Calculated properties

| formula | symmetry | case | functional | remark | result |
|---|---|---|---|---|---|
| Al monovacancy on the mixed Al–Cu termination of C2/m CuAl(20-1) | - | ideal cut, cell with β = 125° | DFT (r2SCAN) | this method missed its lab check on pure metals' adatoms; a lower form of the defect may exist; another, rearranged cut of this plane is lower; this ideal face wouldn't be stable in equilibrium | migration barrier (along [0-10]) 0.95 eV; activation energy of diffusion, formation plus migration (along [0-10], stoichiometric crystal at 300 °C) 1.96 eV; migration barrier (across [0-10]) 0.95 eV; activation energy of diffusion, formation plus migration (across [0-10], stoichiometric crystal at 300 °C) 1.96 eV |
| wurtzite-type AlN with zinc substituted on 8.33% and tin on 8.33% of the cation sites | - | relaxed lattice parameters and positions (zero stress), one Al40Zn4Sn4N48 SQS, no configurational averaging | r2SCAN+rVV10 | - | mean Bader charge of Al 2.50 e; mean Bader charge of Zn 1.09 e; mean Bader charge of Sn 2.04 e; mean Bader charge of N -2.34 e |
| gas-phase reaction TiCpEt3 → TiCpEt2 + Et | - | - | a collision-limit estimate on ωB97M-V//PBE0-D3(BJ) | not checked against measurements | log10 of an upper bound on the high-pressure rate constant in s⁻¹ (200 °C) -2.7; log10 of an upper bound on the high-pressure rate constant in s⁻¹ (300 °C) 1.2; log10 of an upper bound on the high-pressure rate constant in s⁻¹ (400 °C) 4.0 |
| TiO2 anatase | - | (001) film, -3% epitaxial strain, I41/amd phase, ideal anatase axes, a ≤ b, monodomain, at constant strain and T = 0 K | r2SCAN+rVV10 with PBEsol's Born charges and ε∞ | this method missed its lab check | permittivity between fields of ±1 MV/cm (normal to the film) 26.6; polarization induced by 1 MV/cm (normal to the film) 2.26 μC/cm²; energy density stored at 1 MV/cm (normal to the film) 1.10 J/cm³ |
| rhombohedral elemental phosphorus | - | - | r2SCAN + Boltzmann transport with electron-phonon scattering | this method missed its lab check on Hall coefficients for a constant mean free path; without dispersion, so weakly bound layers or chains may lie too far apart | ordinary weak-field Hall coefficient at 295 K (negative if electron-like) (field along a) 52.3 ×10⁻¹⁰ m³/C; ordinary weak-field Hall coefficient at 295 K (negative if electron-like) (field along c) 5.24 ×10⁻¹⁰ m³/C; ordinary weak-field Hall coefficient at 295 K (negative if electron-like) (averaged over directions) 36.6 ×10⁻¹⁰ m³/C; phonon-limited Hall mobility at 295 K (from the means over directions) 91 cm²/(V s) |
| model 4 of SiO2 on polar 4H-SiC surfaces | - | C atom (bonded to 3 Si at 1.79 to 1.80 Å; 2.0 Å from the defect's centre; 3.1 Å into the 4H-SiC from the interface at the C face (000-1) of 4H-SiC) at a Si vacancy (charge -2; spin moment 2 μB; 3.9 Å into the 4H-SiC from the interface at the C face (000-1) of 4H-SiC) in a stack | HSE06 ΔSCF | atoms' shifts narrowly missed their lab check; one small model of the interface; the mean of any spin-split line | core-level C 1s binding-energy shift (relative to the mean line inside the 4H-SiC without the defect) -2.47 eV |
| amorphous In-Ga oxide (In:Ga = 3:1) | - | Ga atom (with a share of the trapped electrons; neighbours O at 1.86, 1.89 and 1.90 Å; nearest metal In at 2.59 Å; 2.46 Å from the defect) at interstitial H (charge -1; as a hydroxyl; nearest metals Ga at 2.5 Å, In at 2.6 Å, In at 2.9 Å, Ga at 3.0 Å and In at 3.1 Å) | HSE06 ΔSCF on r2SCAN geometries | not checked against measurements; a learned potential made the glass; metals trap two of the electrons, and in HSE06 such forms are almost never as stable as charge +1; without the cell's charged background, about 0.2 eV higher per unit of positive charge | core-level Ga 2p binding-energy shift (relative to its element's mean in the defect-free film) -0.16 eV |
| hydroxylated α-Al2O3(0001), with 15.3 bridging OH per nm² | - | band of the bend of OH bonded to two Al (the 2nd highest in wavenumber of 3 such; 2 modes per cell) at the reacting site before the step O-H* + SiMe3(NMe2) → O-SiMe3* + HNMe2, 1.4 nm² cell | DFT (PBEsol) | not checked against measurements; less sure, as it couples to atoms that were held | infrared intensity (per cell, field normal to the surface) 6.0 km/mol |
| amorphous phase of InGaZnO4 (3 K/ps quench) | - | Ga atom (bonded to 4 O; 2.99 Å from the defect) at an O vacancy holding two H (charge 0; as two H on metals; the missing O was bonded to 2 In and 1 Ga; nearest metals Ga at 1.9 Å, In at 2.0 Å, In at 2.5 Å, Zn at 3.1 Å and Ga at 3.4 Å) | LAK on r2SCAN geometries | such values missed their lab check; a learned potential made the glass | quadrupole coupling C_Q of ⁷¹Ga 12.6 MHz |
| H/Si(100)-(2×1) (1 ML, one H per dimer atom) | - | C atom (in C3H9HfO3; bonded to 3 H and O; one of 3 alike) of the adsorbed product of the step Si-H* + Hf(OMe)4 → Si-Hf(OMe)3* + MeOH, adsorbate coverage of 0.85 per nm² | HSE06 ΔSCF on r2SCAN+rVV10 geometries | its lab check passed, but had no case like this; the product may have lower forms | core-level C 1s binding energy (from the vacuum level of the adsorbate-free surface, calibrated to one measured line) 291.61 eV |
| rutile SnO2 | P42/mnm | Y on Sn's site, in its lowest form at each charge | DFT (r2SCAN) | not checked against measurements | relaxation volume (charge -1, Fermi level at the valence band top) 10.3 Å³; relaxation volume (charge -1, Fermi level at the conduction band bottom) 1.7 Å³; slope of the formation energy with tensile biaxial strain in the (001) plane (charge -1, Fermi level at the valence band top) -139 meV/%; slope of the formation energy with tensile strain under uniaxial stress along [100] (charge -1, Fermi level at the valence band top) -28 meV/% |
| 4H-carborundum | P6_3mc | F(i), 4H structure, charge state -1, defect density 1e20 cm^-3, 300 K, BTE-RTA, electron-phonon scattering not included | r2SCAN + T-matrix and Boltzmann transport | this method missed its lab check on dopants that give free carriers; the defect's scattering is probably a little low | phonon frequency (below which 50% of the heat is carried) 4.0 THz; phonon mean free path (below which 50% of the heat is carried) 930 nm |
| nickel monoaluminide | Pm-3m | S(Ni) | LAK + defect scattering theory | not checked against measurements | residual resistivity in the dilute limit 13.1 μΩ cm per at.% |
| gas-phase reaction Al(nBu)Cl2 → AlHCl2 + C4H8 | - | C4H8: 1-butene | ωB97M(2)//PBE0-D3(BJ) | not checked against measurements | reaction enthalpy at 298 K 127.7 kJ/mol |
| C2H6 adsorbed on Si-terminated ZrSi2(021) (axes c < a < b) | - | - | r2SCAN+rVV10//rev-vdW-DF2 | the same calculation in rev-vdW-DF2 missed its lab check on binding energies | harmonic free energy of adsorption at 10 Pa (200 °C) 0.73 eV; harmonic free energy of adsorption at 10 Pa (300 °C) 0.91 eV; harmonic free energy of adsorption at 10 Pa (400 °C) 1.09 eV |
| boron at the Σ7 (321)[-111] symmetric tilt grain boundary in fcc iridium | - | preferred segregation site, areal solute density 1/0.83 nm⁻² | DFT (r2SCAN) | - | shortest B-Ir distance from the solute 2.16 Å; Bader charge of the B solute 0.28 e; Voronoi volume of the B solute 10.3 Å³ |
| fluorinated monoclinic HfO2(-111) with 18.3 × 10¹⁴ F atoms/cm² | - | one impact of a neutral 5 eV Cl atom, incident along the normal, on a line that passes 1.14 Å from F 1.0 Å above the top and 1.30 Å from Hf 0.5 Å below the top, slab at 0 K | r2SCAN molecular dynamics | not checked against measurements; one trajectory, not a mean | exit angle of the reflected Cl (from the normal) 23 degrees; scattering angle of the reflected Cl (from its incident direction) 157 degrees |
| the reaction SiH2I* → SiHI* + H* on Ni/Si-terminated NiSi(111) | - | - | harmonic transition-state theory on RPBE//rev-vdW-DF2 | - | log10 of the forward rate constant in s⁻¹ (200 °C) 6.4; log10 of the forward rate constant in s⁻¹ (300 °C) 7.5; log10 of the forward rate constant in s⁻¹ (400 °C) 8.3; log10 of the backward rate constant in s⁻¹ (300 °C, per site at unit coverages) 3.2 |
| free-standing (110) slab of polar orthorhombic (Pca21) ZrO2 with 3 cation layers | - | polar axis ∥ c, adsorbate-free | r2SCAN+rVV10 | not checked against measurements; the film left that phase as it relaxed, and what it became depends on the search; the k-mesh can miss a band edge | ionisation energy (mean of both faces) 6.99 eV; electron affinity (mean of both faces) 3.15 eV; theoretical band gap (counting any surface states) 3.84 eV |
| amorphous In-Ga-Zn-O (In:Ga:Zn = 4:2:3) | - | O atom (bonded to 3 In and 1 Zn; 3.67 Å from the defect) at interstitial H (charge +1; as a hydroxyl; nearest metals Ga at 2.4 Å, In at 2.7 Å, Ga at 2.8 Å, In at 2.8 Å and In at 2.8 Å) | DFT (r2SCAN) | such values missed their lab check; a learned potential made the glass | quadrupole coupling C_Q of ¹⁷O -2.27 MHz; field-gradient asymmetry η 0.27 |
| R-stacked bilayer H-MoTe2 along the AbA BcB → AbA CaC sliding path | - | strain: -2% biaxial, stacking order: bottom → top, anions: uppercase | DFT-LDA | not checked against measurements; the LDA lacks long-range dispersion | interlayer binding energy 13.24 meV/Å² |
| ScCu4Sn | F-43m | r2SCAN structure | LAK + Boltzmann transport with a constant relaxation time | the same calculation in r2SCAN missed its lab check on Hall coefficients for a constant mean free path; the lattice has imaginary phonons at 295 K in one or more functionals | ordinary weak-field Hall coefficient at 295 K (negative if electron-like) -3.88 ×10⁻¹⁰ m³/C |
| interstitial O2 molecule in amorphous In-Ga-Zn oxide (In:Ga:Zn = 3:1:2) | - | at a site beside a void where it rests at charge 0 as a triplet O2 molecule, with O bonded to In at 2.64 Å, and O bonded to In at 2.53 Å, In at 2.59 Å | DD-PBE0 | a learned potential made the glass; not checked against measurements, and a related check on crystals missed; one site in one model | transition level below conduction band (0/-2) 1.36 eV; transition level below conduction band (0/-1) 1.45 eV; transition level below conduction band (-1/-2) 1.28 eV |
| P6_3mc ZnO with a substitutional Nb_Zn concentration of 8.8×10²⁰ cm⁻³ (2.08% of Zn sites) | - | periodic array of neutral dopants, at the undoped r2SCAN lattice, site symmetry m, no spin-orbit coupling | LAK on r2SCAN geometries | the same calculation in HSE06 missed its lab check; another form is close in energy, and other methods may prefer it | theoretical change in the band gap on doping (between the host-like band edges) 0.002 eV |